Simulation summary

According to r²SCAN+rVV10, SrMg₂Te₃ in Pnma, no. 62 has a shear modulus μ of 17 GPa and an elastic modulus (E) of 43 GPa.

According to DFT (r2SCAN), Pt₂Au₃ in R3̄m, no. 166 has a shear modulus μ of 36 GPa and an elastic modulus (E) of 101 GPa.

At the r²SCAN+rVV10 level, CuAl₃PN₅ in P4̄2₁m, no. 113 shows a shear modulus μ of 123 GPa and an elastic modulus (E) of 312 GPa.

At the DFT (r2SCAN) level, Ti₇N₈ in Fmm2, no. 42 shows a shear modulus μ of 173 GPa and an elastic modulus (E) of 423 GPa.

At the DFT (r2SCAN) level, TiTaBi in P4/nmm, no. 129 shows a shear modulus μ of 21 GPa and an elastic modulus (E) of 55 GPa.

At the DFT (r2SCAN) level, Mg₄Al₁₁O₂₀ in R3̄m, no. 166 shows a shear modulus μ of 107 GPa and an elastic modulus (E) of 272 GPa.

At the DFT (r2SCAN) level, La₁₂OCl₃₄ in Pm, no. 6 shows a shear modulus μ of 16 GPa and an elastic modulus (E) of 41 GPa.

According to DFT (r2SCAN), CsAlO₂ in Fd3̄m, no. 227 has a shear modulus μ of 53 GPa and an elastic modulus (E) of 135 GPa.

At the DFT (r2SCAN) level, WCo6Al in Fm-3m shows a shear modulus μ of 86 GPa and an elastic modulus (E) of 227 GPa.

At the DFT (r2SCAN) level, Fe₇Ni₂ in P3̄m1, no. 164 shows a shear modulus μ of 89 GPa and an elastic modulus (E) of 229 GPa.

At the DFT (r2SCAN) level, Li₁₂Al₁₃O₂₆ in R3̄, no. 148 shows a shear modulus μ of 102 GPa and an elastic modulus (E) of 249 GPa.

According to r²SCAN+rVV10, NaCaYMgCo3Si3 in P4/nmm has a shear modulus μ of 38 GPa and an elastic modulus (E) of 89 GPa.

According to r²SCAN+rVV10, NaCaSn₃GeAs₄ in R3m, no. 160 has a shear modulus μ of 33 GPa and an elastic modulus (E) of 80 GPa.

According to r²SCAN+rVV10, NaPaO3 in R3c has a shear modulus μ of 54 GPa and an elastic modulus (E) of 139 GPa.

At the DFT (r2SCAN) level, Li₂SrS₂ in Pnma, no. 62 shows a shear modulus μ of 29 GPa and an elastic modulus (E) of 72 GPa.

At the DFT (r2SCAN) level, BaTa₂O₆ in Fm3̄m, no. 225 shows a shear modulus μ of 127 GPa and an elastic modulus (E) of 319 GPa.